DFT results

According to rev-vdW-DF2, Al(CH3CH(CH2)CH3)2(N(CH3)2) adsorbed on Al-terminated γ-TiAl(110) has a C–N bond length in the adsorbate of 1.48 Å. According to rev-vdW-DF2, SiBr3N(CH3)2/TaSi2(10-12) (Si-terminated) has a C–N bond length in the adsorbate of 1.48 Å, a N–Si bond length in the adsorbate of 1.75 Å and a r_max(Si–Br), adsorbate-internal bonds of 2.23 Å. At the rev-vdW-DF2 level, CH3C(CH)N/CoSi2(111) (Si-terminated) shows a C–N bond length in the adsorbate of 1.34 Å.